Simulation summary

Crystal  Symmetry  Case  Method  Cubic forces at classical thermal displacements percent of harmonic  Four phonon percent of heat carrying phonons scattering  Tunnelling percent of conductivity
Mn2PtS6  C2/m  at 600 K  r2SCAN+rVV10  22  12  1
KSnAs  P63mc  at 300 K  r2SCAN+rVV10  20  12  2
BaGaSb  P3m1  at 600 K  r2SCAN+rVV10  27  15  4
YB4  P4/mbm  at 600 K  r²SCAN  18  7  4
MoO(P2O7)  C2/m  at 300 K  r2SCAN+rVV10  13  20  8
Er2SiO5  P21/c  at 300 K  r²SCAN  13  12  16
Rb2NaMnO4  P2_1/m  at 300 K  r2SCAN+U  19  32  35
BaMnPF  P4/nmm  at 600 K  r²SCAN  29  11  4
SrAuO2  C2/m  at 300 K  r²SCAN  19  8  3
Ba2HfTe2S2  I4/mmm  at 600 K  r2SCAN+rVV10  25  17  12
Na3ScBr6  P-31c  at 300 K  r2SCAN+rVV10  28  18  29
breathing pyrochlore CuInCr4S8  -  at 600 K  r²SCAN  24  15  5